Computed values

compound	system	theory	remark	log10(k_∞/cm³ molecule⁻¹ s⁻¹) at 100 °C	log10(k_∞/cm³ molecule⁻¹ s⁻¹) at 200 °C	log10(k_∞/cm³ molecule⁻¹ s⁻¹) at 300 °C	log10(k_∞/cm³ molecule⁻¹ s⁻¹) at 400 °C
the gas-phase protolysis SiHCl2OH + H2O → SiHCl(OH)2 + HCl	-	transition-state theory with Eckart tunneling on CCSD(T)//ωB97X-D3(BJ)	the same calculation in ωB97M-V missed its lab check on rates; part of the path wasn't followed, so the barrier may be higher	-23.0	-21.1	-19.8	-18.9
gas-phase ligand-transfer reaction leading from MoF5 + Al(N(CH3)2)3 to Mo(N(CH3)2)F4 + Al(N(CH3)2)2F	-	transition-state theory with Eckart tunneling on PBE0-D3(BJ)//ωB97X-D3(BJ)	not checked against measurements; in ωB97M-V at 300 °C it's limited by collisions, so only an upper bound; a lower saddle may exist; overstated, as the saddle lies below the reactants; the pair may be trapped as a complex	-9.6	-9.6	-9.5	-9.5
gas-phase abstraction pathway from RhH(CO)4 + NH2 to Rh(CO)4 + NH3	-	transition-state theory with Eckart tunneling on PBE0-D3(BJ)//ωB97X-D3(BJ)	not checked against measurements; overstated, as the saddle lies below the reactants	-11.7	-11.8	-11.9	-12.0
the gas-phase protolysis Ru(Me-amd)2(CO)2 + HI → Ru(Me-amd)I(CO)2 + HMe-amd	HMe-amd: N,N'-dimethylacetamidine, Me-amd: N,N'-dimethylacetamidinate	transition-state theory with Eckart tunneling on PBE0-D3(BJ)//ωB97X-D3(BJ)	the same calculation in ωB97M-V missed its lab check on rates; overstated, as the saddle lies below the reactants; the pair may be trapped as a complex	-9.6	-9.8	-10.3	-10.8
the gas-phase protolysis ReF6 + (CH3)2NNH2 → Re(CH3N(CH3)NH)F5 + HF	-	transition-state theory with Eckart tunneling on r²SCAN-D4//ωB97X-D3(BJ)	the same calculation in ωB97M-V missed its lab check on rates; overstated, as the saddle lies below the reactants; strong spin-orbit coupling is left out	-13.0	-13.7	-14.1	-14.3
the gas-phase addition WO2Cl2 + SiCl(CH3)3 → WO(Si(CH3)3(O))Cl3	-	transition-state theory with Eckart tunneling on ωB97M-V//ωB97X-D3(BJ)	not checked against measurements; may be far slower at low pressure	-24.4	-22.5	-21.3	-20.4
the gas-phase ligand exchange SiHCl(CH3)2 + Al(CH3)3 → SiH(CH3)3 + Al(CH3)2Cl	-	transition-state theory with Eckart tunneling on CCSD(T)//ωB97X-D3(BJ)	not checked against measurements	-27.9	-25.2	-23.4	-22.1
the gas-phase insertion SiH2I2 + SiHCl → SiH2ISiHClI	-	transition-state theory with Eckart tunneling on CCSD(T)//ωB97X-D3(BJ)	the same calculation in ωB97M-V missed its lab check on rates; overstated, as the saddle lies below the reactants; may be far slower at low pressure; its basis overbinds saddles with such heavy atoms, so the barrier is probably too low	-13.6	-13.8	-13.9	-13.9
gas-phase conversion of GeH2(OCH3)2 to GeH(OCH3)3 via protonolysis by CH3OH with release of H2	-	transition-state theory with Eckart tunneling on PBE0-D3(BJ)//ωB97X-D3(BJ)	the same calculation in ωB97M-V missed its lab check on rates	-32.6	-28.9	-26.4	-24.6
gas-phase conversion of RuF5 to Ru(OOH)F4 via protonolysis by H2O2 with release of HF	-	transition-state theory with Eckart tunneling on CCSD(T)//ωB97X-D3(BJ) (ωB97X-V for some structures)	the same calculation in ωB97M-V missed its lab check on rates; overstated, as the saddle lies below the reactants; its basis overbinds saddles with such heavy atoms, so the barrier is probably too low	-12.8	-12.9	-12.9	-12.9
gas-phase abstraction Ni(CH3COCHCOCH3)2 + NH2 → Ni(CH3C(O)CHC(CH2)O)(CH3COCHCOCH3) + NH3	acac: acetylacetonate	transition-state theory with Eckart tunneling on ωB97M-V//ωB97X-D3(BJ)	not checked against measurements; a ground state's spin is unsure	-17.2	-16.6	-16.2	-15.8
the gas-phase ligand exchange Ti(N(CH3)2)3Cp + Si2H6 → TiH(N(CH3)2)2Cp + CH3N(CH3)SiH2SiH3	-	transition-state theory with Eckart tunneling on PBE0-D3(BJ)//ωB97X-D3(BJ)	not checked against measurements	-23.5	-22.0	-21.0	-20.2
the gas-phase protolysis WCl6 + CH3CH2OH → W(CH3CH2O)Cl5 + HCl	-	transition-state theory with Eckart tunneling on PBE0-D3(BJ)//ωB97X-D3(BJ) (ωB97X-V for some structures)	the same calculation in ωB97M-V missed its lab check on rates; part of the path wasn't followed, so the barrier may be higher	-23.2	-21.3	-20.0	-19.1
gas-phase ligand exchange Cu(dmap)2 + AlH(CH3)2 → CuH(dmap) + Al(dmap)(CH3)2	dmap: 1-dimethylamino-2-propoxide	transition-state theory with Eckart tunneling on PBE0-D3(BJ)//ωB97X-D3(BJ)	not checked against measurements; in ωB97M-V at 300 °C it's limited by collisions, so only an upper bound; overstated, as the saddle lies below the reactants; the pair may be trapped as a complex	-9.5	-9.4	-9.4	-9.4
gas-phase abstraction Ni(dmap)_2 + CH3 → Ni(CH3N(CH3)CH2CH(CH2)O)(dmap) + CH4, dmap = 1-dimethylamino-2-propoxide	dmap: 1-dimethylamino-2-propoxide	transition-state theory with Eckart tunneling on r²SCAN-D4//ωB97X-D3(BJ)	not checked against measurements	-17.7	-16.9	-16.3	-15.8
gas-phase protolysis Ru(C2H5)Cp(CO)2 + CH3SH → Ru(CH3S)Cp(CO)2 + C2H6	-	transition-state theory with Eckart tunneling on PBE0-D3(BJ)//ωB97X-D3(BJ)	the same calculation in ωB97M-V missed its lab check on rates	-39.5	-34.3	-30.9	-28.4